Computed values

According to r²SCAN, LiLa2Pt4Si3 [P-4m2] has an interband imaginary permittivity ε″ at 3 eV of 9.3 and an interband imaginary permittivity ε″ at 5 eV of 8.5.

At the r²SCAN level, PdZnIn [Cmcm] shows an interband imaginary permittivity ε″ at 0.5 eV of 86, an interband imaginary permittivity ε″ at 0.75 eV of 47, an interband imaginary permittivity ε″ at 1 eV of 22, an interband imaginary permittivity ε″ at 1.25 eV of 14, an interband imaginary permittivity ε″ at 1.5 eV of 16 and an interband imaginary permittivity ε″ at 2 eV of 16.

At the r2SCAN+rVV10 level, Ba3Au3P2 [Cmcm] shows an interband imaginary permittivity ε″ at 3 eV of 8.5 and an interband imaginary permittivity ε″ at 5 eV of 5.6.

According to r²SCAN, Pd8Ga2Sn [C2/m] has an interband imaginary permittivity ε″ at 3 eV of 9.7 and an interband imaginary permittivity ε″ at 5 eV of 6.2.

At the r²SCAN level, FePd3 [P63/mmc] shows an interband imaginary permittivity ε″ at 3 eV of 14 and an interband imaginary permittivity ε″ at 5 eV of 5.6.

According to r²SCAN, La3IrPt2Sn3 [P-62m] has an interband imaginary permittivity ε″ at 3 eV of 16 and an interband imaginary permittivity ε″ at 5 eV of 11.

At the r²SCAN level, Ru5Si3 [P63/mcm] shows an interband imaginary permittivity ε″ at 0.5 eV of 50, an interband imaginary permittivity ε″ at 0.75 eV of 49, an interband imaginary permittivity ε″ at 1 eV of 41, an interband imaginary permittivity ε″ at 1.25 eV of 32, an interband imaginary permittivity ε″ at 1.5 eV of 27 and an interband imaginary permittivity ε″ at 2 eV of 22.

At the r²SCAN level, RhPt2Zn [P4/mmm] shows an interband imaginary permittivity ε″ at 0.5 eV of 116, an interband imaginary permittivity ε″ at 0.75 eV of 88, an interband imaginary permittivity ε″ at 1 eV of 51, an interband imaginary permittivity ε″ at 1.25 eV of 33, an interband imaginary permittivity ε″ at 1.5 eV of 28 and an interband imaginary permittivity ε″ at 2 eV of 25.

According to r²SCAN, Pd2HfSb [P4/mmm] has an interband imaginary permittivity ε″ at 3 eV of 17 and an interband imaginary permittivity ε″ at 5 eV of 9.5.

At the r²SCAN level, Sr2IrPd3Ga4 [P-4m2] shows an interband imaginary permittivity ε″ at 0.5 eV of 99, an interband imaginary permittivity ε″ at 0.75 eV of 72, an interband imaginary permittivity ε″ at 1 eV of 36, an interband imaginary permittivity ε″ at 1.25 eV of 32, an interband imaginary permittivity ε″ at 1.5 eV of 23 and an interband imaginary permittivity ε″ at 2 eV of 14.

According to r²SCAN, YbAu2In4 [P21/m] has an interband imaginary permittivity ε″ at 3 eV of 15 and an interband imaginary permittivity ε″ at 5 eV of 3.5.

At the r²SCAN level, LaCu2Zn9 [I41/amd] shows an interband imaginary permittivity ε″ at 0.5 eV of 73, an interband imaginary permittivity ε″ at 0.75 eV of 52, an interband imaginary permittivity ε″ at 1 eV of 50, an interband imaginary permittivity ε″ at 1.25 eV of 47, an interband imaginary permittivity ε″ at 1.5 eV of 41 and an interband imaginary permittivity ε″ at 2 eV of 31.

According to r²SCAN, Sr2Cu3InGe4 [P-4m2] has an interband imaginary permittivity ε″ at 0.5 eV of 62, an interband imaginary permittivity ε″ at 0.75 eV of 27, an interband imaginary permittivity ε″ at 1 eV of 16, an interband imaginary permittivity ε″ at 1.25 eV of 11, an interband imaginary permittivity ε″ at 1.5 eV of 12 and an interband imaginary permittivity ε″ at 2 eV of 14.

According to r2SCAN+rVV10, Pd3PtSe8 [R-3m] has an interband imaginary permittivity ε″ at 3 eV of 13 and an interband imaginary permittivity ε″ at 5 eV of 4.7.

At the r²SCAN level, YB2C2 [I4/mcm] shows an interband imaginary permittivity ε″ at 0.5 eV of 1.2, an interband imaginary permittivity ε″ at 0.75 eV of 0.60, an interband imaginary permittivity ε″ at 1 eV of 0.54, an interband imaginary permittivity ε″ at 1.25 eV of 0.64, an interband imaginary permittivity ε″ at 1.5 eV of 1.1 and an interband imaginary permittivity ε″ at 2 eV of 3.9.

At the r²SCAN level, Ba2IrAuC [P4/mmm] shows an interband imaginary permittivity ε″ at 0.5 eV of 4.0, an interband imaginary permittivity ε″ at 0.75 eV of 5.5, an interband imaginary permittivity ε″ at 1 eV of 6.1, an interband imaginary permittivity ε″ at 1.25 eV of 6.0, an interband imaginary permittivity ε″ at 1.5 eV of 10 and an interband imaginary permittivity ε″ at 2 eV of 10.